{"formula": "organosilicate glass (SiCOH) with one methyl group to three Si (modelled as Si30C10O55H30)", "case": "reaction Si-O + NH3 → Si-NH2 + H-O of one molecule with one Si-O bond, at one 1.61 Å bond picked as typical, with the attacked Si bonded to 4 O, and the leaving O to 2 Si at an angle of 132° to the bond", "xc": "r²SCAN+rVV10", "remark": "the glass is a bond-switching model", "ZPVE contribution to the reactant-complex energy (w.r.t. the infinitely separated molecule and glass) [eV]": 0.06, "ZPE(TS) − ZPE(free gas) − ZPE(empty glass) [eV]": -0.01, "ZPE(products) − ZPE(free reactant molecule) − ZPE(empty glass) [eV]": 0.08}
{"formula": "Zr-doped wurtzite AlN with Zr on 18.8% of cation sites and charge-compensating vacancies on 6.25% of cation sites", "case": "0 GPa, Al₃₆Zr₉N₄₈ quasirandom supercell, single configuration", "xc": "r²SCAN", "remark": "the same calculation in HSE06 missed its lab check", "calculated bandgap energy (counting any defect levels) [eV]": 2.70}
{"formula": "single Rh atom adsorbed on a two-monolayer pseudomorphic Rh film on Ir(111)", "xc": "PBEsol", "remark": "the same calculation in r2SCAN+rVV10 missed its lab check on metal adatoms; functionals disagree on its spin; the added element's arrangement is assumed", "adatom adsorption energy, E_ads = E(slab+atom) − E(slab) − E(atom) [eV]": -5.132}
{"formula": "amorphous InGaZnO4", "case": "O atom (bonded to 3 In and 1 Ga at 1.99 to 2.19 Å), defect-free, quenched sample 6", "xc": "r²SCAN with semicore states", "remark": "such values missed their lab check; a learned potential made the glass", "¹⁷O QCC (C_Q) [MHz]": -2.50}
{"formula": "neutral He atom interacting with a neutral Zr atom in vacuum", "case": "lowest state found, impact parameter b = 0, vs. E_cm", "xc": "scalar-relativistic MP2", "remark": "not checked against measurements", "turning-point distance for a collision energy of 1 eV [Å]": 1.733, "turning-point distance for a collision energy of 3 eV [Å]": 1.449, "turning-point distance for a collision energy of 10 eV [Å]": 1.175, "turning-point distance for a collision energy of 30 eV [Å]": 0.912, "turning-point distance for a collision energy of 100 eV [Å]": 0.642, "turning-point distance for a collision energy of 300 eV [Å]": 0.441}
{"formula": "HfZrO4", "sg": "Pc", "case": "vacancy of O next to a vacancy of Zr, polar orthorhombic phase, Hf and Zr in alternate (001) planes, charge -3, spin 1/2, on the O site with 1 Hf and 2 Zr at a mean 2.11 Å, about C1 symmetry, nucleus: O with 1 Zr at 1.92 Å and 1 Hf at 2.00 Å, 4.85 Å from the atom with the most spin", "xc": "PBEsol on HSE06 geometries", "¹⁷O isotropic hyperfine coupling constant [MHz]": -8.69, "oxygen-17 anisotropic hyperfine constant b, defined by A∥ = a + 2b [MHz]": -1.13, "C_Q(¹⁷O) [MHz]": -0.86, "net spin within the atom's Voronoi cell [electrons]": 0.033}
{"formula": "aluminium nitride", "case": "Nᵢ center, charge +1, spin 1, about Cs symmetry, nucleus: Al with 4 N at 1.87 to 1.90 Å, 4.46 Å from the atom with the most spin, mean of 2 alike", "xc": "r²SCAN on HSE06 geometries", "remark": "the isotropic part lacks core polarization", "isotropic component of the aluminum-27 hyperfine interaction [MHz]": 3.54, "²⁷Al dipolar hyperfine coupling b (A_∥ = a_iso + 2b) [MHz]": 0.56}
{"formula": "α-stannous oxide", "sg": "P4/nmm, No. 129", "case": "Rh_{Sn} center, atoms exchanged with reservoirs of the pure elements", "xc": "r²SCAN+rVV10 with HSE06 band edges", "remark": "an unsure finite-size correction; not checked against measurements", "E_form (E_F at midgap) [eV]": 2.87, "favored charge state for the Fermi level at the gap center [e]": 0.00}
{"formula": "CO₂ on Rh(111) with 6.0 preadsorbed O atoms per nm²", "case": "surface cell area 1.01 nm²", "xc": "RPBE//rev-vdW-DF2", "remark": "the same calculation in rev-vdW-DF2 missed its lab check on clean surfaces", "adsorption energy, with more negative values meaning stronger binding [eV]": 0.17, "change in adsorbate binding energy from the clean surface (positive = weakened, negative = strengthened) [eV]": 0.06}
{"formula": "a-InGaZnO (In:Ga:Zn = 4:1:1)", "case": "O atom (bonded to 4 In at 2.14 to 2.21 Å), defect-free quenched configuration #2", "xc": "LAK on r²SCAN geometries", "remark": "such values missed their lab check; a learned potential made the glass", "¹⁷O QCC (C_Q) [MHz]": 0.83}
{"formula": "gas-phase reaction MoI4 → MoI3 + I", "xc": "a collision-limit estimate on r²SCAN-D4//PBE0-D3(BJ) with Lindemann falloff", "remark": "not checked against measurements", "lg(k_upper / s⁻¹) at 300 °C, 100 Pa of N₂": -6.2}
{"formula": "aqueous [MgF(H₂O)₅]⁺ ion", "case": "six-coordinate octahedral, total spin 0", "xc": "ωB97M-V/SMD//B3LYP-D4 with no outer waters", "IAO net charge q(Mg) [e]": 1.67, "q_IAO(F ligand) [e]": -0.92, "average IAO charge per water ligand [e]": 0.05, "q_IAO(most positive H) [e]": 0.433}
{"formula": "3-atom Cu cluster on the bare, p(2×2)-reconstructed Si(100) surface with buckled dimers", "case": "minimum-energy configuration found, non-reacted with the surface", "xc": "rev-vdW-DF2", "remark": "the same calculation in r2SCAN+rVV10 missed its lab check; may include a change of the surface itself; an atom lies within the surface", "energy cost of splitting off one atom as an isolated adatom [eV]": 0.47}
{"formula": "the aqueous cleavage of the Si-O bond of Si(OH)F2-OH by H3PO4", "case": "3 further explicit waters, etchant at 1 mol/L, associative path", "xc": "r²SCAN-D4/SMD//B3LYP-D4", "remark": "this method missed its lab check", "relative free energy of the product complex (PC) at 25 °C, with the sum of the isolated reactants set to zero [kJ/mol]": 7.4}
{"formula": "gas-phase reaction Rh(EtCp)(cod) + NH3 → Rh(NH2)(cod) + EtCpH", "case": "cod: 1,5-cyclooctadiene", "xc": "r²SCAN-D4//PBE0-D3(BJ)", "remark": "not checked against measurements; the saddle lies below the separated products; the barrier from the reactants' complex may be much higher", "Δ‡H (one step, 298 K, from separated reactants) [kJ/mol]": 125.9}
{"formula": "bare W(110) versus methylated amorphous SiO2 (a model of SiOCH), with 2.8 Si-CH3 and 1.4 OH per nm²", "case": "initial uptake of tetrakis(dimethylamido)hafnium after the inhibitor acetylacetone (enol) (100 Pa; a layer with a one-molecule gap in each cell wherever it stays), precursor at 10 Pa", "xc": "transition-state theory on rev-vdW-DF2//r²SCAN+rVV10 (no better than guessing on published processes)", "remark": "this method missed its lab check on sticking probabilities; first steps on ideal surfaces, not a film's selectivity; one patch of a glass that a learned potential made; the slab may have a lower form; this approach missed its lab check on selectivity; uptake on SiOCH may be too high; uptake on W(110) is rough", "log10 of the W(110)/SiOCH uptake rate ratio at 150 °C": -5.6, "log10 of the W(110)/SiOCH uptake rate ratio at 250 °C": -6.6, "log10 of the W(110)/SiOCH uptake rate ratio at 350 °C": -7.2}